According to r²SCAN, a Ga atom (bonded to 4 O; 3.27 Å from the defect) at an O vacancy holding two H (charge 0; as two H on metals; the missing O was bonded to 1 In, 1 Ga and 1 Zn; nearest metals Ga at 1.8 Å, Zn at 2.2 Å, In at 2.3 Å, Zn at 2.8 Å and Ga at 3.6 Å) in a-InGaZnO₄ (remark: not checked against measurements; a learned potential made the glass; includes a lasting rearrangement of the glass; with the core hole its sign may differ) has an initial-state gallium 1s core-electron binding energy minus its mean value in the film without defects of -0.36 eV and a Ga 1s BE shift (initial state only, same atom, defective minus pristine) of -0.10 eV.
According to r²SCAN, a Ga atom (with a share of the trapped electrons; neighbours O at 1.89, 1.95, 2.00 and 2.02 Å; nearest metal Ga at 2.57 Å; 1.74 Å from the defect) at an O vacancy (charge 0; the missing O was bonded to 3 Ga; nearest metals Ga at 1.6 Å, Ga at 1.7 Å, Ga at 2.4 Å, Ga at 2.8 Å and Zn at 3.1 Å) in a-Ga-Zn-O (cation ratio Ga:Zn = 2:1) (remark: not checked against measurements; a learned potential made the glass; includes a lasting rearrangement of the glass; with the core hole its sign may differ) has an initial-state gallium 1s core-electron binding energy minus its mean value in the film without defects of -0.61 eV and a Ga 1s BE shift (initial state only, same atom, defective minus pristine) of -0.19 eV.
According to r²SCAN, a Ga atom (with a share of the trapped electrons; neighbours O at 1.82, 1.88 and 2.00 Å; H at 1.55 Å; nearest metal Ga at 2.76 Å; 1.55 Å from the defect) at an O vacancy holding one H (charge -1; as H on metal; the missing O was bonded to 1 In and 2 Ga; nearest metals Ga at 1.7 Å, Ga at 1.9 Å, In at 2.0 Å, In at 3.2 Å and Ga at 3.2 Å) in a-In-Ga-O (cation ratio In:Ga = 3:1) (remark: not checked against measurements; a learned potential made the glass; it may ionize in a larger cell; metals trap two of the electrons, and in HSE06 such forms are almost never as stable as charge +1; without the cell's charged background, about 0.2 eV higher per unit of positive charge; with the core hole its sign may differ) has an initial-state gallium 1s core-electron binding energy minus its mean value in the film without defects of 0.11 eV and a Ga 1s BE shift (initial state only, same atom, defective minus pristine) of -0.21 eV.
At the r²SCAN level, a Ga atom (bonded to 4 O; 3.47 Å from the defect) at interstitial H (charge -1; as H on metal; nearest metals Zn at 1.7 Å, In at 2.0 Å, Ga at 2.5 Å, Zn at 3.0 Å and In at 3.1 Å) in amorphous In-Ga-Zn-O (In:Ga:Zn = 4:2:3) (remark: not checked against measurements; a learned potential made the glass; usually not the lowest form at this charge; includes a lasting rearrangement of the glass; without the cell's charged background, about 0.2 eV higher per unit of positive charge; with the core hole its sign may differ) shows an initial-state gallium 1s core-electron binding energy minus its mean value in the film without defects of 0.09 eV and a Ga 1s BE shift (initial state only, same atom, defective minus pristine) of -0.17 eV.
According to r²SCAN, a Ga atom (bonded to 4 O; 3.05 Å from the defect) at an O vacancy (charge 0; the missing O was bonded to 1 In, 1 Ga and 1 Zn; nearest metals Zn at 1.5 Å, Ga at 1.6 Å, In at 2.5 Å, Ga at 3.1 Å and Ga at 3.1 Å) in amorphous In-Ga-Zn-O (In:Ga:Zn = 1:3:2) (remark: not checked against measurements; a learned potential made the glass; with the core hole its sign may differ) has an initial-state gallium 1s core-electron binding energy minus its mean value in the film without defects of -0.14 eV and a Ga 1s BE shift (initial state only, same atom, defective minus pristine) of -0.09 eV.
According to r²SCAN, a Ga atom (neighbours O at 1.79, 1.88 and 2.00 Å; H at 1.53 Å; nearest metal Ga at 3.01 Å; 1.53 Å from the defect) at an O vacancy holding one H (charge +1; as H on metal; the missing O was bonded to 3 Ga; nearest metals Ga at 2.0 Å, Ga at 2.2 Å, Ga at 2.7 Å, Ga at 3.0 Å and Ga at 3.3 Å) in a-In-Ga-O (cation ratio In:Ga = 1:5) (remark: not checked against measurements; a learned potential made the glass; includes a lasting rearrangement of the glass; without the cell's charged background, about 0.2 eV higher per unit of positive charge; with the core hole its sign may differ) has an initial-state gallium 1s core-electron binding energy minus its mean value in the film without defects of -0.21 eV and a Ga 1s BE shift (initial state only, same atom, defective minus pristine) of -0.15 eV.
At the r²SCAN level, a Ga atom (bonded to 4 O; 3.05 Å from the defect) at interstitial H (charge -1; as H on metal; nearest metals Zn at 1.7 Å, Zn at 1.7 Å, Ga at 2.6 Å, Zn at 2.7 Å and Ga at 3.0 Å) in amorphous In-Ga-Zn-O (In:Ga:Zn = 1:3:6) (remark: not checked against measurements; a learned potential made the glass; usually not the lowest form at this charge; without the cell's charged background, about 0.2 eV higher per unit of positive charge; with the core hole its sign may differ) shows an initial-state gallium 1s core-electron binding energy minus its mean value in the film without defects of -0.10 eV and a Ga 1s BE shift (initial state only, same atom, defective minus pristine) of -0.09 eV.
According to r²SCAN, a Ga atom (bonded to 4 O; 2.40 Å from the defect) at an O vacancy (charge +2; the missing O was bonded to 2 In and 2 Ga; nearest metals In at 2.1 Å, Ga at 2.4 Å, Ga at 2.5 Å, In at 2.5 Å and Ga at 3.6 Å) in a-In-Ga-O (cation ratio In:Ga = 1:2) (remark: not checked against measurements; a learned potential made the glass; without the cell's charged background, about 0.2 eV higher per unit of positive charge; with the core hole its sign may differ) has an initial-state gallium 1s core-electron binding energy minus its mean value in the film without defects of 0.21 eV and a Ga 1s BE shift (initial state only, same atom, defective minus pristine) of 0.50 eV.